compound & space group & system & theory & remark & result \\
\hline
hexagonal La2O3 & P-3m1 & Hf on La's site next to Zr on La's site, charge +1, spin 1/2, about Cs symmetry, nucleus: La with 7 O at 2.38 to 2.89 Å, 3.49 Å from the atom with the most spin, mean of 2 alike & DFT-HSE06 & this charge is never the stable one; the isotropic part lacks core polarization & smallest-magnitude principal value of the ¹³⁹La hyperfine tensor 14.4 MHz; middle eigenvalue of the ¹³⁹La hyperfine interaction tensor (ordered by absolute value) 15.5 MHz; principal ¹³⁹La hyperfine coupling of largest magnitude 32.4 MHz \\
gaseous MgH(NiPr2) & - & name: (diisopropylamido)hydridomagnesium & binary-encounter-Bethe (BEB) theory on G0W0 levels//ωB97X-D3(BJ) & not checked against measurements & total EI cross section (8 eV) 0.0942 Å²; total EI cross section (10 eV) 0.581 Å²; total EI cross section (12 eV) 1.51 Å²; total EI cross section (15 eV) 4.13 Å²; total EI cross section (20 eV) 9.56 Å²; total EI cross section (30 eV) 17.1 Å² \\
a-In–Ga–Zn–O with cation ratio In:Ga:Zn = 2:3:1 & - & O atom (bonded to 3 Ga; 3.23 Å from the defect) at interstitial H (charge +1; as a hydroxyl; nearest metals Ga at 2.4 Å, Ga at 2.5 Å, In at 2.7 Å, Ga at 2.9 Å and Ga at 3.0 Å) & DFT-r2SCAN & such values missed their lab check; a learned potential made the glass & C_Q (e²qQ/h) of ¹⁷O 5.70 MHz; asymmetry ηQ of the quadrupole coupling tensor 0.52 \\
a-In–Ga–Zn–O with cation ratio In:Ga:Zn = 3:1:1 & - & O atom (neighbours Zn at 1.95 Å (which has 4 O), In at 2.11 Å (5 O), In at 2.15 Å (5 O); 2.57 Å from the defect) at interstitial H (charge -1; as H on metal; nearest metals In at 1.8 Å, In at 2.3 Å, In at 2.7 Å, In at 3.0 Å and Ga at 3.2 Å) & DFT-r2SCAN & such values missed their lab check; a learned potential made the glass; usually not the lowest form at this charge & C_Q (e²qQ/h) of ¹⁷O 4.23 MHz; asymmetry ηQ of the quadrupole coupling tensor 0.85 \\
zinc-blende-type GaN alloyed with Mg and W at cation fractions of 37.5% and 12.5%, respectively & - & relaxed lattice parameters and positions (zero stress), one Ga24Mg18W6N48 SQS, no configurational averaging & DFT-r2SCAN & not checked against measurements & energy referenced to the wurtzite polymorph -29.8 meV per formula unit \\
amorphous Ga-Zn oxide (Ga:Zn = 1:2) & - & Zn atom (bonded to 4 O; 3.88 Å from the defect) at an O vacancy holding two H (charge 0; as two H on metals; the missing O was bonded to 1 Ga and 3 Zn; nearest metals Ga at 1.7 Å, Zn at 2.2 Å, Zn at 2.4 Å, Zn at 2.5 Å and Zn at 3.3 Å) & DFT-r2SCAN & such values missed their lab check; a learned potential made the glass; includes a lasting rearrangement of the glass; the sign means little, as η is near 1 & nuclear quadrupole coupling constant C_Q of ⁶⁷Zn -17.1 MHz; asymmetry ηQ of the quadrupole coupling tensor 0.95 \\
α-cristobalite SiO2(101) with 4.9 single silanols per nm² & - & band of the Si-O stretch of OH bonded to Si (mixed with the motion of the slab's own bonds; the higher in wavenumber of 2 such; one mode per cell) at the reacting site after the step O-HfCl3* + H2O2 → O-HfCl2(OOH)* + HCl (earlier: HfCl4 binds at O-H and loses Cl as HCl), 1.6 nm² cell & rev-vdW-DF2 & such values missed their lab check in r2SCAN+rVV10; the product may have lower forms & harmonic normal-mode frequency 960 1/cm \\
hexagonal Mo1 Si2 & P6222, No. 180 & C40-type, [0001] tensile loading, transverse and shear stresses relaxed & DFT-r2SCAN & treated as a metal, though r2SCAN gives it a small gap; past the first instability in r2SCAN & stored elastic energy at 15% elongation 231.2 meV/atom; stored elastic energy at 17.5% elongation 294.4 meV/atom; stored elastic energy at 20% elongation 360.9 meV/atom; stored elastic energy at 22.5% elongation 429.8 meV/atom; stored elastic energy at 25% elongation 500.0 meV/atom; stored elastic energy at 27.5% elongation 570.8 meV/atom \\